Computed values

Calculations on C on Ga's site with added H near the interface of Al2O3 on cation-terminated In0.5Ga0.5As(001) (2.9 Å beneath interface 1 in In₀.₅Ga₀.₅As, upper cation-terminated (001) In₀.₅Ga₀.₅As–Al₂O₃ interface) with r2SCAN (remark: one site in one model; one charge is only metastable; the defect moves or rebonds away from this site; the same calculation in HSE06 missed its lab check) yield a transition level above valence band of In0.5Ga0.5As (+2/+1) of 0.43 eV.